[r2SCAN + defect scattering theory] CuAl2 (space group I4/mcm), added Al atom, having taken the site of one Cu, which it pushed off (remark: not checked against measurements; less reliable, as a host atom has left its site): Tr(Δρ0)/(3c) (c → 0) = 5.47 μΩ cm per at.%, a-axis residual resistivity per atomic percent in the dilute limit = 5.99 μΩ cm per at.%, specific residual resistivity along the c axis (dilute limit) = 4.43 μΩ cm per at.%
[r2SCAN + defect scattering theory] intermetallic Al3Hf (space group I4/mmm), pair made of a N interstitial and a Hf vacancy defect (N_i–Vac_Hf), Strukturbericht D0_22 (remark: not checked against measurements): Tr(Δρ0)/(3c) (c → 0) = 35.4 μΩ cm per at.%, a-axis residual resistivity per atomic percent in the dilute limit = 32.2 μΩ cm per at.%, specific residual resistivity along the c axis (dilute limit) = 41.8 μΩ cm per at.%